transition-state theory on r2SCAN+rVV10 predicts that the reaction Si-Si + HF → Si-F + H-Si of one molecule with one Si-Si bond in glassy SiO_x at x = 1.75 (Si40O70 structural model) (one typical bond, r = 2.32 Å, attacked Si with CN_O = 3 and CN_Si = 1, leaving Si with CN_O = 2 and CN_Si = 2, leaving-atom angles to the bond 106°/106°/117°) (remark: not checked against measurements; the glass is a bond-switching model; other bonds change too; no tunnelling or back reaction) has a log10 of the attempt frequency in s⁻¹ at 900 °C, including the zero-point energy factor of 13.2.
a mean-field microkinetic model on rev-vdW-DF2 (worse than guessing on published processes) predicts that thermal ALD of Rh on Rh(111) from Rh(CH2CHCH2)(CO)2, then O2, then H2 (doses: 10 Pa for 2 s then 100 Pa for 10 s then 100 Pa for 10 s, with 5 s purges) (remark: this model missed its lab check; depends on steps whose barriers are unknown; the model has no sink for the precursor's carbon, so any that stays limits growth; the precursor may go on decomposing, so the real window may end far lower; the film may be impure) has a lower limit of the ALD temperature window (scanned from 50 to 400 °C) of 75 °C.
PBEsol on HSE06 geometries gives Mn_Zn in wurtzite ZnO (charge +2, spin 3/2, about Cs symmetry, nucleus: Zn with 4 O at 1.93 to 2.15 Å, 3.27 Å from the atom with the most spin) (remark: the isotropic part lacks core polarization) an isotropic hyperfine coupling constant of ⁶⁷Zn of 2.10 MHz and a Zn-67 anisotropic HFCC A_dip (A∥ = A_iso + 2A_dip) of 0.24 MHz.
RPBE//r2SCAN+rVV10 predicts that the reaction O-SiHCl2* + H → O-SiCl2* + H2 (hydrogen abstraction by a radical; following O-H* + SiHCl3 → O-SiHCl2* + HCl; the grafted Si is bonded to one O of the surface) on OH-terminated α-cristobalite SiO2(101) with 4.9 OH nm⁻² as single silanols (1.63 nm² surface cell) (remark: not checked against measurements) has an overall reaction energy ΔE (isolated reactants → isolated products) of -0.70 eV, a relative energy of the adsorbed product state before desorption (separated reactants = 0) of -0.66 eV and a ΔE_des (gaseous product) of -0.03 eV.
r2SCAN on r2SCAN+rVV10 geometries gives a W atom (in Cl3OW; bonded to O and 3 Cl, and to 2 Ru of the surface) of reacted WOCl4 (split into Cl3OW (on Ru) and Cl (on Ru)) on clean Ru(0001) (adsorbed at a surface density of 0.99 × 10¹⁴ per cm²) (remark: other products may be lower) a ground-state Bader charge of W of 1.81 e, a Bader charge of W with the core hole (hole charge included) of 1.39 e and a ΔN_Bader of the adsorbate (core-hole state minus ground state, overestimates charge transfer) of 1.19.
LDA on r2SCAN geometries predicts that the three-layer (111) twin lamella in Si [Fd-3m, #227] (two-interface total) (remark: not checked against measurements) has a fault energy per unit area of 15.8 mJ/m².
r2SCAN + T-matrix gives Pt on Si's site in 4H-SiC [P63mc] (4H polytype, hexagonal (h) Si site, charge +2) (remark: not checked against measurements; the defect's scattering is probably a little low; a weak resonance can come from the cell's size) a ν_res for phonon scattering of 3.4 THz.
RPBE ΔSCF on r2SCAN+rVV10 geometries predicts that a Cl atom (bonded to Mo, and to 2 Mo of the surface) of intact adsorbed MoO2Cl2 on clean Mo(110) (adsorbed at a surface density of 0.89 × 10¹⁴ per cm²) (remark: not checked against measurements; partly dissociated, with a bond stretched by over 18%; at best metastable, as a reacted form is lower) has a Cl 2p3/2 BE shift (after adding the work function of the surface without adsorbates, reference: Cl attached to Mo in MoO2Cl2 vapor) of -3.05 eV.
HSE06 on r2SCAN geometries gives an O atom (bonded to 3 In and 1 Zn; 3.72 Å from the defect) at interstitial H (charge +1; as a hydroxyl; nearest metals Ga at 2.4 Å, In at 2.6 Å, In at 2.7 Å, In at 2.8 Å and In at 3.1 Å) in amorphous In-Ga-Zn oxide (In:Ga:Zn = 2:1:3) (remark: such values missed their lab check; a learned potential made the glass) a ¹⁷O quadrupolar coupling constant C_Q of 2.16 MHz.
DLPNO-CCSD(T)/CBS//B3LYP-D4 plus ωB97M-V/SMD solvation gives the Ge–F cleavage reaction of Ge(OH)3-F with OH⁻ in water (microsolvated by 3 extra waters, 1 mol/L etchant, associative route) (remark: this method missed its lab check) a complexation free energy at 25 °C (reactant complex minus separated reactants) of -22.4 kJ/mol, a Gibbs energy change at 25 °C on going from the separated reactants to transition state 1 (Ge-O formation accompanied by 2 H transfers) of 11.6 kJ/mol, a ΔGIM relative to the sum of the isolated reactants (adduct intermediate, T = 25 °C) of -44.2 kJ/mol, a Gibbs energy of the Ge–F cleavage transition state (TS2) at 25 °C measured from the reactants at infinite separation of -28.8 kJ/mol and a ΔG(separated reactants → product complex) at 25 °C of -47.4 kJ/mol.
GGA-PBEsol gives a fully strained (unrelaxed in-plane) epitaxial Fe layer on Ir(111) (remark: the same calculation in r2SCAN+rVV10 missed its lab check on wetting) a layer 1 addition energy per atom, relative to the equilibrium bulk metal (negative: wets) of 0.15 eV, a surface energy change Δγ at 1 ML, with the film metal referenced to its bulk of 0.39 J/m2, a first-layer binding energy per atom with respect to isolated gas-phase atoms (positive if bound) of 5.50 eV and a first-monolayer subsurface energy relative to the surface overlayer, per atom (negative if burial is favoured) of -0.40 eV.
PBEsol on HSE06 geometries gives Al_N in wurtzite AlN (charge -1, spin 1/2, about Cs symmetry, nucleus: Al with 4 N at 1.86 to 1.90 Å, 4.84 Å from the atom with the most spin, mean of 2 alike) a ²⁷Al CQ of 2.67 MHz and a spin density integrated over the atom's Voronoi cell of 0.008 electrons.
HSE06 on r2SCAN geometries gives a Ga atom (bonded to 4 O; to 5 O without the defect; 2.71 Å from the defect) at an O vacancy (charge +2; the missing O was bonded to 3 Ga; nearest metals Ga at 2.3 Å, Ga at 2.4 Å, Ga at 2.7 Å, Ga at 3.0 Å and Ga at 3.3 Å) in amorphous-phase Ga2O3 (remark: such values missed their lab check; a learned potential made the glass; the sign means little, as η is near 1) a gallium-71 quadrupolar coupling C_Q of 39.7 MHz.
PBE0-D3(BJ) gives gaseous Fe(Me-amd)3 (Me-amd: N,N'-dimethylacetamidinato) (remark: a ground state's spin is unsure) an energy of the doublet relative to the sextet of 21.4 kJ/mol and an energy of the quartet relative to the sextet of 47.0 kJ/mol.
scalar-relativistic r2SCAN gives an isolated neutral Te–Cs atom pair (lowest state found, classical two-body scattering using the repulsive portion of V(R), COM collision energy) (remark: not checked against measurements) a diffusion cross-section Q⁽¹⁾ at E = 100 eV of 6.50 Å², a diffusion cross-section Q⁽¹⁾ at E = 300 eV of 3.99 Å², a diffusion cross-section Q⁽¹⁾ at E = 1000 eV of 2.18 Å² and a diffusion cross-section Q⁽¹⁾ at E = 3000 eV of 1.15 Å².
B2GP-PLYP-D3(BJ)//ωB97X-D3(BJ) predicts that dissociative electron capture by gaseous FeBr(CO)4 to give Fe(CO)4⁻ and atomic bromine (remark: not checked against measurements; spin-contaminated) has a thermochemical threshold at 0 K of 0.67 eV.